[r²SCAN] amorphous InGaZnO4 (cooled at 270 K/ps), O atom (bonded to 2 In, 1 Ga and 1 Zn; 3.04 Å from the defect) at an O vacancy holding one H (charge -1; as H on metal; the missing O was bonded to 2 In and 1 Ga; nearest metals Zn at 1.7 Å, In at 2.0 Å, In at 2.5 Å, Zn at 3.0 Å and Ga at 3.5 Å) (remark: not checked against measurements; a learned potential made the glass; it may ionize in a larger cell; metals trap two of the electrons, and in HSE06 such forms are almost never as stable as charge +1; without the cell's charged background, about 0.2 eV higher per unit of positive charge; with the core hole its sign may differ): O 1s binding energy shift without final-state effects, relative to the O average in the defect-free film = -0.03 eV, O 1s binding energy shift in the initial-state approximation, relative to the same atom without the defect = -0.17 eV